Relaxed structures from a DFT study of an O vacancy near the interface of amorphous ZrO2 on amorphous SiO2

They can include metastable forms and reference structures, such as a clean host or a free molecule. Learned potentials proposed many of the starting structures, and made any amorphous part.

A periodic cell (O149Si35Zr40, charge +1, net moment 1 μB), relaxed in HSE06:
224
Lattice="11 0 0 0 11 0 0 0 24.5741" pbc="T T T"
O 7.002 3.68 0.08
Si 7.988 2.387 0.203
Zr 7.984 7.388 0.153
Zr 3.232 10.488 0.404
O 1.214 3.356 0.593
O 1.014 8.915 0.648
O 7.022 1.265 0.935
Zr 4.346 7.426 0.939
O 1.62 0.555 0.996
O 9.275 2.829 1.121
Zr 10.533 4.681 1.204
O 6.191 8.024 1.244
O 9.016 8.739 1.398
Zr 10.853 10.546 1.413
Zr 7.282 10.123 1.508
O 8.681 5.887 1.561
O 3.932 0.911 1.816
O 9.01 0.171 2.004
O 3.452 9.252 1.988
Zr 2.217 2.163 2.159
O 0.609 5.9 2.335
O 3.409 6.665 2.532
O 4.112 3.382 2.572
Zr 5.632 1.972 2.721
O 0.144 1.351 2.854
O 7.346 3.02 3.036
O 0.195 9.173 2.996
O 5.831 10.81 2.955
Zr 9.238 1.912 3.163
O 9.792 4.14 3.272
Zr 7.87 5.006 3.281
Zr 1.646 7.682 3.304
O 7.53 9.119 3.308
Zr 9.339 8.284 3.409
O 1.471 3.457 3.506
Zr 3.775 10.501 3.618
O 5.95 5.5 3.718
Zr 3.984 5.078 3.786
O 2.495 0.995 3.941
O 8.191 0.599 4.412
Zr 0.362 5.024 4.407
O 8.363 6.666 4.396
O 10.934 7.161 4.464
O 2.767 8.801 4.538
O 5.225 1.671 4.627
O 2.186 5.994 4.668
Zr 6.736 10.048 4.917
Zr 1.142 2 5.122
O 10.021 2.335 5.22
O 9.218 9.107 5.33
O 4.741 10.161 5.301
O 3.837 3.859 5.406
O 7.643 4.422 5.526
O 6.168 8.135 5.543
O 0.298 0.163 5.732
O 4.478 6.262 5.69
Zr 6.541 6.192 5.848
O 1.243 3.904 5.912
Zr 9.221 0.357 6.144
O 10.169 5.339 6.087
Zr 9.816 7.348 6.284
Zr 4.144 8.36 6.256
Zr 4.457 2.186 6.441
O 2.427 1.626 6.713
Zr 9.091 3.637 6.669
Zr 2.748 5.148 6.709
O 7.318 10.656 6.757
O 8.403 1.839 7.232
O 8.076 6.791 7.172
O 0.465 8.055 7.206
Zr 0.881 10.092 7.282
O 2.819 9.694 7.432
O 4.896 0.545 7.639
O 3.159 7.011 7.564
O 5.934 2.863 7.667
O 9.854 10.333 7.83
O 3.441 3.657 8.03
O 5.104 8.715 7.999
O 0.054 3.03 8.139
O 1.259 5.504 8.139
O 5.864 5.751 8.166
Zr 6.786 0.965 8.331
O 8.836 4.246 8.573
Zr 1.85 2.231 8.671
O 0.966 0.412 8.79
Zr 1.668 7.406 8.912
Zr 7.823 6.034 9.084
Zr 4.033 10.331 9.082
Zr 5.139 3.979 9.356
Zr 10.848 4.616 9.378
O 9.817 6.481 9.409
Zr 4.911 7.346 9.459
O 8.444 1.098 9.737
O 3.38 1.268 9.65
O 0.43 8.915 9.714
O 6.089 10.43 9.708
O 3.2 8.48 9.766
Zr 10.131 10.769 9.828
O 6.94 7.585 9.931
O 3.824 5.753 10.04
O 6.002 2.196 10.145
O 6.902 4.609 10.295
O 1.409 3.521 10.424
O 1.106 6.255 10.627
Zr 7.998 2.878 10.707
O 9.076 9.257 10.776
O 9.853 3.698 11.019
O 4.022 3.619 11.14
Zr 10.436 7.658 11.068
Zr 7.066 9.348 11.132
O 10.872 0.927 11.192
O 5.124 8.312 11.434
O 3.897 10.558 11.427
Zr 4.21 1.646 11.566
Zr 2.627 5.05 11.599
Zr 0.261 2.603 12.071
O 8.999 6.627 12.077
O 7.377 10.876 12.292
Si 4.204 9.283 12.37
O 2.389 1.887 12.516
O 7.923 2.396 12.575
O 0.398 7.883 12.739
O 5.496 1.561 13.035
O 7.288 8.192 13.14
Si 7.055 1.165 13.197
O 1.027 4.333 13.154
O 3.516 5.885 13.153
O 2.973 8.673 13.216
Si 8.427 7.053 13.502
O 5.256 9.729 13.556
O 0.327 1.849 13.922
Si 1.868 1.415 14.012
O 2.044 10.85 14.166
Si 0.093 7.623 14.295
Si 6.196 8.654 14.305
O 7.745 5.873 14.359
O 9.662 4.165 14.462
Si 4.344 6.037 14.53
O 9.491 7.818 14.46
Si 0.256 4.581 14.605
O 5.379 7.302 14.566
Si 2.356 9.346 14.571
O 7.491 0.88 14.721
O 5.084 4.611 14.766
O 0.449 6.159 14.828
O 2.786 2.171 15.079
O 1.004 8.665 15.109
Si 8.42 4.767 15.34
O 7.081 9.359 15.458
O 3.422 9.313 15.784
O 7.229 3.815 15.923
O 3.487 6.298 15.897
Si 7.664 10.834 15.92
O 0.721 3.898 15.989
Si 5.611 3.918 16.139
O 4.937 2.474 16.45
O 9.183 10.916 16.499
Si 3.391 2.013 16.568
O 9.138 5.451 16.612
O 0.283 1.476 17.029
O 3.093 0.526 17.093
O 6.75 0.259 17.168
Si 0.894 2.976 17.298
Si 3.347 9.957 17.266
O 5.084 4.848 17.376
Si 4.212 6.225 17.353
O 2.494 2.935 17.555
O 5.315 7.382 17.609
Si 10.011 0.689 17.666
O 4.716 9.865 18.05
Si 8.93 5.741 18.177
O 2.328 9.087 18.174
O 7.609 6.571 18.394
Si 6.161 10.402 18.381
O 9.162 1.831 18.475
O 3.101 6.5 18.497
O 0.168 3.504 18.654
O 10.177 6.593 18.723
O 7.012 9.067 18.73
Si 6.435 7.552 18.762
O 10.442 10.625 18.813
O 8.728 4.368 18.994
Si 2.59 7.873 19.224
Si 9.71 3.136 19.279
O 6.077 0.355 19.655
O 1.236 7.538 19.978
Si 10.678 7.247 20.098
O 5.893 7.141 20.237
Si 9.971 10.249 20.317
O 3.623 8.364 20.386
O 9.942 8.644 20.457
O 8.503 10.82 20.64
Si 7.095 0.559 20.864
O 9.723 2.919 20.905
O 7.264 2.142 21.033
O 10.434 6.192 21.315
Si 4.725 7.574 21.265
O 10.998 10.931 21.382
Si 8.413 2.895 21.866
O 3.969 6.302 21.932
O 6.392 10.984 22.181
O 7.855 4.36 22.257
O 5.401 8.528 22.404
O 5.226 4.197 22.81
Si 0.528 0.266 22.858
O 1.189 1.776 22.902
O 2.597 4.127 22.932
Si 10.566 6.574 22.876
O 0.957 7.456 22.945
Si 3.913 5.119 23.039
O 1.802 10.172 23.122
Si 6.072 9.788 23.169
O 8.587 2.089 23.284
O 9.343 7.484 23.341
Si 6.689 4.62 23.356
Si 1.986 2.887 23.781
O 6.721 6.144 23.819
Si 1.62 8.621 23.774
O 10.644 5.339 23.927
O 7.387 9.385 24.043
O 10.494 10.976 24.037
O 3.207 8.433 24.11
O 5.101 10.393 24.324
O 3.962 5.771 24.512

A periodic cell (O149Si35Zr40), relaxed in HSE06:
224
Lattice="11 0 0 0 11 0 0 0 24.5741" pbc="T T T"
O 7.078 3.719 0.092
Zr 8.038 7.393 0.142
Si 8.026 2.399 0.213
Zr 3.263 10.691 0.314
O 1.187 3.306 0.62
O 0.814 8.71 0.551
O 7.053 1.284 0.941
Zr 4.343 7.542 0.949
O 9.32 2.83 1.121
Zr 10.639 4.648 1.181
O 6.227 8.046 1.231
O 1.57 0.333 1.26
Zr 10.782 10.349 1.306
O 9.035 8.776 1.403
Zr 7.28 10.139 1.5
O 8.694 5.931 1.562
O 3.953 0.925 1.839
O 3.427 9.3 1.927
O 9.056 0.181 2.01
Zr 2.21 2.158 2.126
O 0.646 5.911 2.342
O 3.43 6.708 2.539
O 4.177 3.392 2.56
Zr 5.66 1.988 2.743
O 5.834 10.829 2.95
O 0.207 1.565 3.032
O 7.38 3.038 3.018
O 0.192 9.132 2.995
Zr 9.274 1.931 3.161
Zr 7.878 5.016 3.223
O 9.816 4.171 3.264
Zr 1.645 7.671 3.298
O 7.538 9.152 3.311
Zr 9.33 8.28 3.432
O 1.627 3.572 3.492
Zr 3.736 10.495 3.562
Zr 3.955 5.064 3.749
O 5.947 5.498 3.689
O 2.566 1.04 3.98
O 8.207 0.61 4.411
Zr 0.377 5.036 4.4
O 8.327 6.669 4.387
O 10.917 7.146 4.477
O 2.748 8.813 4.533
O 5.337 1.713 4.671
O 2.191 6.026 4.688
Zr 6.712 10.104 4.898
Zr 1.135 2.032 5.064
O 9.995 2.371 5.26
O 9.241 9.092 5.34
O 4.717 10.184 5.264
O 3.867 3.889 5.415
O 7.615 4.427 5.512
O 6.17 8.182 5.524
O 0.287 0.194 5.706
O 4.489 6.298 5.673
Zr 6.543 6.225 5.757
O 1.251 3.912 5.906
Zr 9.214 0.394 6.147
O 10.164 5.337 6.096
Zr 4.147 8.384 6.23
Zr 9.818 7.342 6.302
Zr 4.458 2.193 6.425
Zr 9.049 3.662 6.647
O 2.428 1.634 6.707
Zr 2.759 5.168 6.696
O 7.316 10.674 6.751
O 8.054 6.774 7.155
O 0.467 8.077 7.213
Zr 0.89 10.12 7.236
O 8.39 1.855 7.253
O 2.821 9.704 7.415
O 4.894 0.549 7.631
O 3.169 7.024 7.566
O 5.923 2.868 7.684
O 9.869 10.348 7.82
O 3.434 3.676 8.036
O 5.101 8.729 7.99
O 1.255 5.521 8.128
O 0.064 3.029 8.165
O 5.83 5.748 8.215
Zr 6.779 0.971 8.328
Zr 1.859 2.236 8.637
O 8.835 4.248 8.58
O 0.989 0.399 8.776
Zr 1.664 7.418 8.902
Zr 7.803 6.026 9.069
Zr 4.019 10.342 9.066
Zr 5.131 3.986 9.358
Zr 10.849 4.624 9.369
O 9.803 6.493 9.392
Zr 4.901 7.354 9.439
O 8.44 1.085 9.742
O 3.385 1.282 9.65
O 0.422 8.914 9.74
O 6.078 10.434 9.707
O 3.19 8.498 9.759
Zr 10.148 10.757 9.815
O 6.933 7.588 9.924
O 3.798 5.776 10.057
O 5.998 2.195 10.158
O 6.905 4.6 10.302
O 1.416 3.54 10.433
O 1.087 6.259 10.617
Zr 8.004 2.873 10.697
O 9.069 9.258 10.772
O 9.856 3.701 11.019
Zr 10.421 7.649 11.058
Zr 7.058 9.35 11.112
O 10.879 0.929 11.177
O 4.022 3.631 11.153
O 5.116 8.318 11.431
O 3.892 10.568 11.432
Zr 4.218 1.655 11.556
Zr 2.619 5.061 11.591
Zr 0.271 2.607 12.05
O 8.977 6.617 12.068
O 7.358 10.858 12.305
Si 4.194 9.288 12.363
O 2.393 1.885 12.516
O 7.927 2.381 12.568
O 0.386 7.843 12.739
O 5.493 1.564 13.041
O 7.269 8.181 13.137
Si 7.05 1.161 13.194
O 1.007 4.333 13.162
O 3.495 5.884 13.173
O 2.955 8.675 13.201
Si 8.406 7.041 13.491
O 5.231 9.722 13.568
O 0.321 1.852 13.91
Si 1.859 1.41 14.002
O 2.016 10.843 14.165
O 7.725 5.859 14.349
Si 0.075 7.6 14.293
Si 6.181 8.647 14.3
O 9.644 4.155 14.48
Si 4.329 6.032 14.542
O 9.472 7.8 14.454
Si 0.239 4.566 14.61
O 5.368 7.295 14.579
Si 2.333 9.338 14.558
O 7.483 0.877 14.724
O 5.067 4.602 14.777
O 0.426 6.144 14.854
O 2.777 2.151 15.082
O 0.984 8.652 15.099
Si 8.399 4.764 15.341
O 7.07 9.351 15.452
O 3.396 9.299 15.775
O 7.215 3.803 15.924
O 3.486 6.29 15.92
Si 7.668 10.82 15.909
O 0.708 3.877 15.992
Si 5.599 3.902 16.142
O 4.931 2.454 16.45
O 9.197 10.89 16.466
Si 3.384 1.993 16.567
O 9.095 5.466 16.615
O 0.288 1.445 17.024
O 3.094 0.508 17.102
O 6.787 0.242 17.183
Si 0.889 2.95 17.294
Si 3.352 9.937 17.258
O 5.076 4.823 17.388
Si 4.212 6.205 17.374
Si 10.009 0.659 17.648
O 2.489 2.917 17.553
O 5.321 7.352 17.642
O 4.741 9.842 18.002
Si 8.916 5.718 18.189
O 2.355 9.071 18.189
O 9.153 1.803 18.444
Si 6.173 10.381 18.381
O 3.104 6.48 18.52
O 7.603 6.546 18.46
O 0.159 3.471 18.65
O 10.174 6.555 18.728
Si 6.428 7.532 18.807
O 7.01 9.044 18.754
O 10.417 10.595 18.799
O 8.717 4.328 18.974
Si 2.595 7.855 19.245
Si 9.699 3.098 19.265
O 6.061 0.334 19.652
O 1.219 7.535 19.953
Si 10.668 7.226 20.1
O 5.883 7.132 20.281
Si 9.954 10.227 20.311
O 3.614 8.333 20.423
O 9.92 8.622 20.441
O 8.484 10.796 20.642
Si 7.07 0.526 20.874
O 9.706 2.866 20.882
O 7.244 2.106 21.054
O 10.434 6.183 21.323
Si 4.706 7.533 21.318
O 10.991 10.915 21.355
Si 8.41 2.862 21.864
O 3.955 6.246 21.953
O 7.874 4.337 22.23
O 6.347 10.933 22.172
O 5.383 8.488 22.462
Si 0.496 0.312 22.832
O 1.035 7.483 22.823
O 1.123 1.809 22.897
O 5.268 4.208 22.864
Si 10.637 6.605 22.874
O 2.678 4.032 23.086
Si 3.924 5.088 23.111
Si 6.097 9.747 23.198
O 1.766 10.229 23.163
O 8.593 2.075 23.286
Si 6.74 4.634 23.355
O 9.427 7.525 23.355
Si 1.609 8.638 23.75
O 6.812 6.168 23.763
Si 2.146 2.678 23.892
O 10.72 5.388 23.943
O 7.452 9.38 24.015
O 10.455 10.979 23.995
O 3.187 8.55 24.113
O 5.195 10.351 24.414
O 4.012 5.867 24.526

A periodic cell (O149Si35Zr40, charge -1, net moment 1 μB), relaxed in HSE06:
224
Lattice="11 0 0 0 11 0 0 0 24.5741" pbc="T T T"
O 7.06 3.673 0.063
Zr 8.011 7.374 0.14
Si 8.023 2.364 0.197
Zr 3.244 10.669 0.349
O 0.814 8.677 0.521
O 1.175 3.307 0.609
O 7.067 1.238 0.928
Zr 4.317 7.508 0.986
O 9.314 2.795 1.099
Zr 10.593 4.646 1.149
O 6.206 8.023 1.234
O 1.529 0.331 1.286
Zr 10.784 10.285 1.265
O 9.013 8.742 1.415
O 8.653 5.839 1.455
Zr 7.303 10.131 1.527
O 3.935 0.91 1.842
O 3.468 9.295 1.918
O 9.108 0.172 2.028
Zr 2.239 2.197 2.126
O 0.539 5.965 2.262
O 4.217 3.355 2.519
O 3.388 6.665 2.56
Zr 5.669 1.957 2.748
O 7.391 3.002 2.987
O 0.184 9.153 2.999
O 5.82 10.824 2.95
O 0.265 1.75 3.071
Zr 9.289 1.951 3.165
O 9.792 4.162 3.248
Zr 7.864 4.992 3.161
Zr 1.605 7.605 3.348
O 7.541 9.189 3.334
O 1.824 3.744 3.445
Zr 9.347 8.338 3.487
O 5.918 5.454 3.634
Zr 3.692 10.484 3.591
Zr 3.891 4.994 3.739
O 2.58 1.088 3.992
Zr 0.416 5.109 4.323
O 8.284 6.675 4.288
O 8.214 0.622 4.411
O 10.865 7.192 4.53
O 2.767 8.845 4.552
O 5.382 1.725 4.692
O 2.24 6.065 4.813
Zr 6.692 10.156 4.907
Zr 1.121 2.087 5.061
O 9.963 2.359 5.273
O 4.701 10.23 5.287
O 3.888 3.899 5.445
O 9.222 9.103 5.402
O 7.602 4.429 5.466
O 6.165 8.233 5.496
Zr 6.559 6.264 5.629
O 0.289 0.232 5.704
O 4.542 6.316 5.699
O 1.263 3.903 5.905
O 10.164 5.348 6.093
Zr 9.21 0.423 6.161
Zr 4.15 8.39 6.22
Zr 4.465 2.196 6.431
Zr 9.835 7.34 6.351
Zr 9.036 3.699 6.601
O 2.44 1.63 6.722
Zr 2.743 5.191 6.695
O 7.31 10.706 6.766
O 8.019 6.745 7.122
O 0.479 8.111 7.244
Zr 0.91 10.157 7.224
O 8.391 1.884 7.27
O 2.829 9.714 7.424
O 3.182 7.037 7.588
O 4.9 0.565 7.651
O 5.924 2.88 7.707
O 9.889 10.378 7.832
O 5.104 8.742 8
O 3.436 3.68 8.065
O 1.246 5.543 8.136
O 0.083 3.026 8.195
Zr 6.789 0.994 8.337
O 5.791 5.743 8.311
Zr 1.88 2.249 8.63
O 8.847 4.267 8.558
O 1.016 0.396 8.793
Zr 1.673 7.438 8.915
Zr 7.782 6.017 9.049
Zr 4.019 10.354 9.066
Zr 5.122 3.996 9.373
Zr 10.844 4.637 9.359
O 9.787 6.519 9.369
Zr 4.899 7.366 9.44
O 3.392 1.294 9.672
O 6.083 10.443 9.715
O 8.443 1.085 9.758
O 3.188 8.523 9.776
O 0.422 8.924 9.778
Zr 10.169 10.758 9.821
O 6.938 7.595 9.925
O 3.758 5.81 10.086
O 5.997 2.199 10.187
O 6.929 4.589 10.317
O 1.42 3.563 10.455
O 1.061 6.267 10.621
Zr 8.01 2.871 10.71
O 9.069 9.269 10.779
O 9.856 3.713 11.023
Zr 10.405 7.646 11.051
Zr 7.058 9.356 11.099
O 10.877 0.94 11.192
O 4.026 3.651 11.178
O 5.12 8.327 11.445
O 3.903 10.585 11.453
Zr 4.232 1.67 11.561
Zr 2.608 5.078 11.593
Zr 0.278 2.624 12.041
O 8.964 6.61 12.069
O 7.343 10.847 12.329
Si 4.194 9.297 12.371
O 2.396 1.891 12.522
O 7.932 2.374 12.584
O 0.37 7.83 12.743
O 5.493 1.572 13.067
O 7.256 8.175 13.143
Si 7.047 1.159 13.206
O 1.002 4.346 13.175
O 3.486 5.893 13.195
O 2.939 8.686 13.191
Si 8.392 7.033 13.488
O 5.214 9.717 13.598
O 0.322 1.876 13.915
Si 1.852 1.417 13.999
O 1.985 10.847 14.17
O 7.713 5.844 14.341
Si 0.058 7.593 14.293
Si 6.177 8.644 14.308
O 9.642 4.147 14.495
O 9.455 7.789 14.459
Si 2.31 9.341 14.545
Si 0.236 4.566 14.618
Si 4.326 6.031 14.555
O 5.369 7.291 14.606
O 7.483 0.879 14.739
O 5.064 4.598 14.788
O 0.411 6.145 14.874
O 2.78 2.138 15.088
O 0.965 8.652 15.095
Si 8.392 4.76 15.339
O 7.076 9.348 15.458
O 3.372 9.296 15.763
O 7.215 3.795 15.929
O 3.488 6.28 15.94
Si 7.688 10.812 15.909
O 0.715 3.885 16.004
Si 5.599 3.89 16.145
O 4.94 2.436 16.45
O 9.226 10.882 16.443
Si 3.392 1.98 16.568
O 9.075 5.48 16.61
O 0.311 1.444 17.009
O 3.101 0.5 17.117
O 6.839 0.226 17.208
Si 3.359 9.926 17.246
Si 0.905 2.947 17.294
O 5.075 4.799 17.4
Si 4.217 6.185 17.389
Si 10.032 0.653 17.627
O 2.505 2.913 17.554
O 5.335 7.323 17.658
O 4.771 9.822 17.942
Si 8.925 5.712 18.188
O 2.377 9.062 18.194
O 9.175 1.795 18.425
Si 6.186 10.358 18.378
O 3.111 6.465 18.535
O 7.616 6.529 18.501
O 0.181 3.455 18.657
O 10.19 6.552 18.706
Si 6.431 7.507 18.832
O 7.007 9.02 18.778
O 10.448 10.588 18.774
O 8.739 4.315 18.959
Si 9.716 3.084 19.26
Si 2.604 7.846 19.251
O 6.046 0.309 19.649
O 1.22 7.535 19.946
Si 10.668 7.226 20.084
O 5.873 7.098 20.295
Si 9.974 10.228 20.285
O 3.622 8.325 20.427
O 9.919 8.624 20.41
O 8.502 10.806 20.589
Si 7.082 0.516 20.851
O 9.711 2.851 20.874
O 7.25 2.098 21.018
O 10.409 6.187 21.299
Si 4.704 7.521 21.334
O 0.014 10.906 21.328
Si 8.409 2.846 21.85
O 3.941 6.244 21.97
O 7.867 4.317 22.214
O 6.394 10.917 22.156
O 5.393 8.489 22.45
Si 0.508 0.287 22.818
O 5.257 4.194 22.841
O 1.019 7.473 22.791
O 1.131 1.785 22.893
Si 10.619 6.594 22.858
O 2.671 4.017 23.075
Si 3.916 5.071 23.118
Si 6.086 9.756 23.195
O 1.775 10.202 23.151
O 8.585 2.047 23.263
Si 6.73 4.611 23.341
O 9.409 7.512 23.353
O 6.798 6.147 23.739
Si 1.621 8.607 23.728
Si 2.134 2.671 23.902
O 10.714 5.355 23.886
O 7.421 9.38 24.04
O 10.445 10.942 23.954
O 3.189 8.5 24.113
O 5.139 10.393 24.342
O 4.013 5.831 24.539

A periodic cell (O150Si35Zr40), relaxed in r2SCAN:
225
Lattice="11 0 0 0 11 0 0 0 24.5741" pbc="T T T"
O 7.235 3.947 0.012
Si 8.054 2.528 0.165
Zr 8.035 7.393 0.234
Zr 3.381 10.772 0.24
O 1.325 3.288 0.595
O 0.88 8.76 0.668
O 7.029 1.44 0.854
Zr 10.713 4.743 0.904
Zr 4.343 7.557 0.918
O 9.381 2.957 1.04
O 6.26 7.943 1.183
O 1.71 0.268 1.307
O 9.084 8.9 1.279
Zr 7.306 10.212 1.421
Zr 10.825 10.485 1.452
O 8.982 0.298 1.946
O 4.044 0.907 1.897
O 3.526 9.293 1.901
O 8.584 6.347 1.978
Zr 2.288 2.131 2.103
O 0.664 5.878 2.177
O 4.163 3.397 2.543
O 3.416 6.697 2.488
Zr 5.694 2.007 2.746
O 0.183 1.412 2.896
O 5.928 10.848 2.936
O 7.402 3.075 2.995
O 0.106 9.145 3.035
Zr 9.282 1.992 3.136
O 9.805 4.185 3.237
Zr 1.61 7.688 3.237
O 7.524 9.084 3.189
Zr 9.267 8.126 3.268
Zr 7.878 5.038 3.41
O 1.576 3.48 3.479
Zr 3.781 10.478 3.528
Zr 3.953 5.085 3.739
O 5.93 5.493 3.764
O 2.584 1.022 3.976
O 8.202 0.62 4.37
Zr 0.36 4.99 4.361
O 10.874 7.085 4.365
O 2.72 8.803 4.498
O 2.162 6.012 4.625
O 8.293 6.684 4.598
O 5.351 1.732 4.675
Zr 6.781 10.011 4.851
Zr 1.161 1.996 5.057
O 10.023 2.358 5.213
O 4.769 10.149 5.228
O 9.137 9.094 5.268
O 3.837 3.871 5.4
O 6.16 8.121 5.546
O 7.621 4.394 5.579
O 0.289 0.146 5.654
O 4.425 6.288 5.687
O 1.235 3.893 5.903
Zr 6.5 6.178 5.92
Zr 9.217 0.353 6.087
O 10.165 5.329 6.088
Zr 9.736 7.356 6.23
Zr 4.129 8.378 6.214
Zr 4.456 2.182 6.416
O 2.412 1.606 6.705
Zr 9.117 3.627 6.696
Zr 2.731 5.156 6.686
O 7.304 10.639 6.731
O 8.407 1.816 7.229
O 8.057 6.801 7.243
O 0.447 8.042 7.165
Zr 0.877 10.078 7.202
O 2.819 9.701 7.391
O 4.878 0.521 7.617
O 3.142 7.017 7.582
O 5.926 2.845 7.694
O 9.849 10.303 7.791
O 3.414 3.663 8.027
O 5.091 8.711 7.991
O 0.01 3.014 8.137
O 1.228 5.485 8.148
O 5.83 5.734 8.165
Zr 6.782 0.927 8.294
Zr 1.828 2.216 8.636
O 8.795 4.207 8.628
O 0.971 0.372 8.759
Zr 1.62 7.393 8.894
Zr 7.798 6.021 9.126
Zr 3.989 10.335 9.065
Zr 5.097 3.958 9.364
Zr 10.824 4.602 9.4
Zr 4.862 7.345 9.448
O 9.789 6.463 9.453
O 3.368 1.284 9.646
O 8.42 1.066 9.739
O 0.387 8.898 9.734
O 6.051 10.419 9.721
O 3.15 8.492 9.765
Zr 10.121 10.728 9.791
O 3.772 5.746 10.044
O 6.896 7.573 9.964
O 5.968 2.172 10.186
O 6.851 4.599 10.334
O 1.387 3.503 10.431
Zr 7.969 2.861 10.696
O 1.072 6.247 10.651
O 9.038 9.241 10.788
O 9.828 3.69 11.054
Zr 10.408 7.647 11.098
Zr 7.025 9.345 11.143
O 10.87 0.89 11.173
O 3.998 3.616 11.172
O 3.845 10.554 11.45
O 5.072 8.295 11.458
Zr 4.211 1.637 11.57
Zr 2.584 5.038 11.609
Zr 0.236 2.567 12.067
O 8.97 6.611 12.139
O 7.339 10.867 12.333
Si 4.155 9.274 12.383
O 2.37 1.876 12.526
O 7.914 2.386 12.59
O 0.374 7.902 12.777
O 5.47 1.572 13.083
Si 7.031 1.171 13.224
O 0.978 4.33 13.154
O 3.468 5.879 13.183
O 7.241 8.187 13.18
O 2.933 8.65 13.242
Si 8.39 7.065 13.553
O 5.201 9.729 13.58
O 0.307 1.823 13.94
Si 1.857 1.406 14.02
O 2.045 10.842 14.207
Si 0.059 7.632 14.328
Si 6.137 8.652 14.331
O 7.712 5.903 14.446
O 9.611 4.161 14.489
O 9.457 7.848 14.503
Si 0.211 4.578 14.597
Si 4.29 6.03 14.558
O 5.321 7.3 14.605
Si 2.336 9.329 14.601
O 7.459 0.888 14.758
O 5.05 4.611 14.806
O 0.398 6.156 14.847
O 2.778 2.175 15.083
O 0.979 8.661 15.156
Si 8.398 4.776 15.396
O 7.009 9.357 15.498
O 3.405 9.277 15.816
O 3.411 6.282 15.919
Si 7.619 10.825 15.945
O 7.199 3.837 15.994
O 0.708 3.874 15.961
Si 5.574 3.927 16.185
O 4.917 2.469 16.491
O 9.154 10.859 16.495
Si 3.367 2.003 16.577
O 9.162 5.43 16.667
O 0.261 1.441 17.017
O 3.059 0.511 17.09
O 6.731 0.27 17.213
Si 0.861 2.954 17.269
Si 3.312 9.941 17.29
O 5.017 4.853 17.418
Si 4.129 6.224 17.38
Si 9.976 0.661 17.647
O 2.457 2.92 17.561
O 5.221 7.4 17.621
O 4.676 9.873 18.086
Si 8.868 5.728 18.222
O 2.274 9.086 18.198
O 7.517 6.541 18.329
O 9.095 1.826 18.389
Si 6.126 10.404 18.414
O 3.012 6.494 18.526
O 0.103 3.511 18.595
Si 6.376 7.55 18.747
O 6.981 9.058 18.726
O 10.389 10.634 18.837
O 10.065 6.592 18.856
O 8.653 4.344 19.021
Si 9.657 3.107 19.222
Si 2.512 7.871 19.26
O 6.009 0.337 19.704
O 1.15 7.552 20.023
O 5.858 7.147 20.23
Si 10.588 7.282 20.208
Si 9.911 10.286 20.349
O 3.57 8.364 20.398
O 9.847 8.683 20.525
O 8.438 10.854 20.656
O 9.731 2.81 20.825
Si 7.027 0.581 20.909
O 7.216 2.167 21.041
Si 4.688 7.575 21.267
O 10.935 10.949 21.411
O 10.308 6.29 21.471
Si 8.441 2.883 21.809
O 3.946 6.289 21.905
O 8.007 4.403 22.115
O 6.349 0.003 22.246
O 5.368 8.553 22.386
O 5.409 4.311 22.748
O 1.048 1.887 22.831
Si 0.468 0.36 22.876
O 2.833 4.01 22.931
O 0.978 7.525 22.928
Si 4.026 5.113 23.035
Si 10.896 6.29 22.974
O 8.606 2.127 23.245
Si 6.876 4.778 23.216
Si 6.168 9.716 23.174
O 1.737 10.271 23.183
O 0.431 4.885 23.542
O 6.96 6.344 23.501
Si 2.054 2.826 23.717
Si 1.604 8.695 23.826
O 7.569 9.272 23.871
O 10.48 0.065 24.091
O 3.211 8.591 24.059
O 9.818 6.476 24.206
O 3.161 1.778 24.303
O 4.082 5.854 24.468
O 5.379 10.241 24.517
